First-principles data

DFT-HSE06 gives the Sb 3d5/2 level in Sb$_{4}$Se$_{3}$S$_{3}$ in P2$_{1}$/m, no. 11 a binding energy E$_{B}$ (E$_{VBM}$ = 0) of 525.80 eV. DFT-r2SCAN predicts that the O 1s level in MoY$_{6}$O$_{12}$ in R-3, no. 148 (reference: IrO2, in space group 136) has a binding energy E$_{B}$ (E$_{VBM}$ = 0) of 527.61 eV, a core-level ΔE$_{b}$ of -2.39 eV, an initial-state contribution to the core-level shift of -3.81 eV and a core-level shift due to final-state effects of 1.42 eV. DFT-r2SCAN predicts that the Te 3d level in chalcopyrite silver indium telluride (reference: NiTe2, in space group 164) has a binding energy E$_{B}$ (E$_{VBM}$ = 0) of 572.53 eV, a core-level ΔE$_{b}$ of -0.09 eV, an initial-state contribution to the core-level shift of -0.88 eV and a core-level shift due to final-state effects of 0.79 eV. DFT-r2SCAN gives the S 2p level in hexaindium heptasulfide in P2$_{1}$/m, no. 11 (reference: 2H-TaS2, in space group 194) a binding energy E$_{B}$ (E$_{VBM}$ = 0) of 161.38 eV, a core-level ΔE$_{b}$ of 0.57 eV, an initial-state contribution to the core-level shift of 0.34 eV and a core-level shift due to final-state effects of 0.23 eV. DFT-HSE06 gives the P 2p3/2 core level of MgSiAsP in Cc a binding energy E$_{B}$ (E$_{VBM}$ = 0) of 127.71 eV. DFT-HSE06 predicts that the Y 3d5/2 level in Y$_{2}$BaS$_{4}$ in Pnma, no. 62 has a binding energy E$_{B}$ (E$_{VBM}$ = 0) of 154.90 eV. DFT-HSE06 predicts that the Cr 2p3/2 level in Cr$_{4}$InCuS$_{8}$ in F-43m, no. 216 has a binding energy E$_{B}$ (E$_{VBM}$ = 0) of 572.80 eV. r2SCAN+U gives the Ni 2p3/2 core level of NiSb2O6 in P42/mnm a binding energy E$_{B}$ (E$_{VBM}$ = 0) of 856.18 eV.